{"formula": "LiTmMo2O8", "sg": "P2/c", "case": "no spin", "xc": "DFT-r2SCAN", "density [g/cm³]": 5.81}
{"formula": "Zr3SnO8", "sg": "#215", "xc": "the RPA on formation and cohesion (on r2SCAN's orbitals)", "remark": "from hcp Zr and white Sn", "formation energy by the RPA [eV per atom]": -3.22}
{"formula": "MgSnAsP", "sg": "#24", "case": "interstitial hydrogen", "xc": "r2SCAN+rVV10, against HSE06's band edges", "defect's deepest level, from the nearer band edge [eV]": 0.47, "defect's donor level, below the conduction-band bottom [eV]": 0.47, "defect's acceptor level, above the valence-band top [eV]": 1.24, "formation energy of interstitial H⁺ at the valence-band top [eV]": 0.45}
{"formula": "ordered ZnTe0.5Se0.5", "sg": "#122", "case": "(102) slab", "xc": "DFT-r2SCAN", "surface energy [J/m2]": 0.36}
{"formula": "LaNi4B", "sg": "#191", "xc": "DFT-r2SCAN", "shear modulus [GPa]": 71, "Young's modulus [GPa]": 186}
{"formula": "Cu2MgSnTe4", "sg": "I-42m", "xc": "DFT-HSE06", "theoretical band gap [eV]": 0.89}
{"formula": "ordered KBr0.5Cl0.5", "sg": "#166", "case": "(10-14) slab", "xc": "r2SCAN+rVV10", "ionization potential [eV]": 6.17}
{"formula": "Bi4O7", "sg": "#2", "xc": "r2SCAN+rVV10", "shear modulus [GPa]": 43, "Young's modulus [GPa]": 111}
{"formula": "rankinite (Ca3Si2O7)", "case": "interstitial sulfur", "xc": "r2SCAN, against HSE06's band edges", "defect's donor level, below the conduction-band bottom [eV]": 4.25, "defect's acceptor level, above the valence-band top [eV]": 3.31, "defect's deepest level, from the nearer band edge [eV]": 2.86}
{"formula": "Cd2Pb2SbP3", "sg": "#5", "xc": "r2SCAN+rVV10", "formation energy [eV/atom]": 0.06}
{"formula": "Pd6B", "sg": "#15", "case": "(13-3) slab", "xc": "DFT-PBEsol", "surface energy [J/m2]": 1.81}
{"formula": "NdMn4Si2", "sg": "#136", "xc": "DFT-r2SCAN", "density [g/cm³]": 5.94, "energy above competing phases [meV/atom]": -16, "states at Fermi level [per eV per atom]": 0.44}